Simulation summary

Al on Si's site with added H near the interface of nitrided SiO2 on the polar faces of 4H-SiC, depth 5.8 Å into 4H-SiC measured from interface 1, the (0001) Si face of 4H-SiC facing nitrided SiO2; HISS (remark: one site in one model; shallow levels aren't counted); favoured charge state with the Fermi energy at the 4H-SiC VBM: 1 e; most stable charge state when EF lies at the CBM of 4H-SiC: -2 e